Computed values

ωB97M-V/C-PCM//B3LYP-D4 predicts that the aqueous cleavage of the Si-H bond of Si(OSiH3)(SiH3)2-H (a cluster model of silicon's native oxide) by water (pure water, 3 explicit water molecules added, via the associative pathway) (remark: this method missed its lab check) has a relative Gibbs energy of the pre-reactive complex (25 °C, separated reactants as zero) of 29.2 kJ mol⁻¹, a G_rel of the intermediate (adduct, 25 °C, separated reactants as reference) of 102.6 kJ mol⁻¹, a ΔG_TS2 (Si-H breaking + H transfer, T = 25 °C, relative to the free reactants) of 102.1 kJ mol⁻¹ and a Gibbs free energy of the product complex relative to the separated reactants at 25 °C of -57.5 kJ mol⁻¹.